[r²SCAN+rVV10] 4-formula-unit SrTiO3 perovskite supercell with 1 Ba substituted for Sr, (001) film at +1% biaxial strain, space group Pmm2 (remark: not checked against measurements; for one orientation of the dopants): average Ba–ligand bond length = 2.807 Å, shortest Ba–ligand distance = 2.742 Å, effective coordination number of Ba = 11.9, maximum Ba displacement from the ideal position = 0.08 Å, average Sr–ligand bond length = 2.769 Å, shortest Sr–ligand distance = 2.675 Å
[r²SCAN+rVV10] perovskite BaZrO3, (001) film at -3% biaxial strain, space group I4/mcm (remark: not checked against measurements): average Ba–ligand bond length = 2.869 Å, shortest Ba–ligand distance = 2.755 Å, effective coordination number of Ba = 10.7, maximum Ba displacement from the ideal position = 0.00 Å, average Zr–ligand bond length = 2.080 Å, shortest Zr–ligand distance = 2.056 Å